Q: What does r²SCAN+rVV10 give for trigonal ordered GeS0.5Se0.5Te (space group P3m1)?
A: The formation energy from the elements is -0.03 eV atom⁻¹.

Task: estimate the HSE06 result for BiNbO4 (space group I41/a).
Answer: formation energy from the elements -2.11 eV atom⁻¹

Task: estimate the WC result for rhombohedral Hg1 S6 Se1 Zn6 (space group R3m).
Answer: formation energy from the elements -0.70 eV atom⁻¹

Task: estimate the PBEsol result for tetragonal Ge1 Rb2 Se4 Zn1 (space group I-42m).
Answer: formation energy from the elements -0.79 eV atom⁻¹

Task: estimate the PBEsol result for orthorhombic ordered NbAs0.5P0.5 (space group Pmc21).
Answer: formation energy from the elements -0.80 eV atom⁻¹

Task: estimate the HSE06 result for monoclinic Ag2 Ge1 Mg1 S1 Se3 (space group Cm).
Answer: formation energy from the elements -0.57 eV atom⁻¹

Task: estimate the PET-OMat-S (machine-learned potential) result for orthorhombic ordered Sn0.5Ge0.25Si0.25 (space group Pmm2).
Answer: formation energy from the elements 0.12 eV atom⁻¹

Q: What does HSE06 give for orthorhombic Be1 Hg3 Se1 Te3 (space group Pmm2)?
A: The formation energy from the elements is -0.32 eV atom⁻¹.

Q: What does r²SCAN+rVV10 give for orthorhombic tantalum chromium nitride TaCr2N (space group Cmmm)?
A: The formation energy from the elements is -0.36 eV atom⁻¹.

Q: What does RPA@r²SCAN give for tetragonal Mg3IrAu2 intermetallic (space group P4/mmm)?
A: The formation energy from the elements is -0.49 eV atom⁻¹.

Task: estimate the SCAN+rVV10 result for tetragonal manganese copper selenide MnCuSe2 (space group P-4m2).
Answer: formation energy from the elements -0.46 eV atom⁻¹

Q: What does r²SCAN+D4 give for monoclinic ordered Al0.5Ga1.5SSe2 (space group Cm) (remark: doubtful: it includes the strain energy of another functional's geometry)?
A: The formation energy from the elements is -0.79 eV atom⁻¹.

Task: estimate the LDA result for rhombohedral barium lanthanum yttrium oxide Ba3LaY3O9 (space group R3).
Answer: formation energy from the elements -3.54 eV atom⁻¹

Q: What does SevenNet-l3i5+D3(BJ) (machine-learned potential) give for tetragonal C1 Ga4 O4 (space group I-4)?
A: The formation energy from the elements is -1.32 eV atom⁻¹.

Task: estimate the r²SCAN result for CdBiS2I (space group C2/m).
Answer: formation energy from the elements -0.65 eV atom⁻¹

Q: What does AM05 give for monoclinic indium mercury telluride In2HgTe2 (space group P21/m) (remark: doubtful: it includes the strain energy of another functional's geometry)?
A: The formation energy from the elements is -0.18 eV atom⁻¹.